Calculated properties

CuCdAuSiTe4 in Pc | HSE06+D3 | magnetic moment 0.00 μB per atom
BeRh2Ru2Si2 in Pnma | r2SCAN meta-GGA | magnetic moment 0.00 μB per atom
Mg3Si2Te6 in R-3 | r2SCAN+rVV10 | magnetic moment 0.00 μB per atom
LiTi8C7O2 in P-3m1 | r2SCAN meta-GGA | magnetic moment 0.00 μB per atom
HfBeGe in P63/mmc | r2SCAN+rVV10 | magnetic moment 0.00 μB per atom
W3TaC4 in P-6m2 | r2SCAN meta-GGA | magnetic moment 0.00 μB per atom
IrRe7 in P-6m2 | r2SCAN meta-GGA | magnetic moment 0.00 μB per atom
NbZr4N7 in C2/m | HSE06 hybrid DFT | magnetic moment 0.00 μB per atom
Rh5FeMg4 in P4/mmm | r2SCAN meta-GGA | magnetic moment 0.46 μB per atom
MgHg4Se5 in I-4m2 | r2SCAN+rVV10 | magnetic moment 0.00 μB per atom
Re4Ge2Si5 in P-4c2 | r2SCAN meta-GGA | magnetic moment 0.00 μB per atom
Fe4CsTe4 in Pmmm | r2SCAN meta-GGA | magnetic moment 0.00 μB per atom
CuTiO3 in P21/c | r2SCAN+U | magnetic moment 0.00 μB per atom
Cu4Se5S in Pmmn | r2SCAN meta-GGA | magnetic moment 0.00 μB per atom
Bi2PTe3I3 in P31m | rev-vdW-DF2 | magnetic moment 0.00 μB per atom
AgInSe2 in R3m | r2SCAN+rVV10 | magnetic moment 0.00 μB per atom
TaInOF4 in P4/mmm | HSE06 hybrid DFT | magnetic moment 0.00 μB per atom
Ag3CuMg4Sb4 in I-4m2 | r2SCAN meta-GGA | magnetic moment 0.00 μB per atom
NiKO2 in P-3m1 | r2SCAN+U (remark: the magnetic order is undecided) | magnetic moment 0.25 μB per atom
Mg3B5C in Cmmm | r2SCAN meta-GGA | magnetic moment 0.00 μB per atom
PtPd2K3Cs3C6 in Cm | r2SCAN meta-GGA | magnetic moment 0.00 μB per atom
W15Te6Se10S14 in Cm | HSE06+D3 | magnetic moment 0.00 μB per atom
ZnCdSb4O8 in P2 | r2SCAN+rVV10 | magnetic moment 0.00 μB per atom
ZnGa2ON2 in P3m1 | r2SCAN+rVV10 | magnetic moment 0.00 μB per atom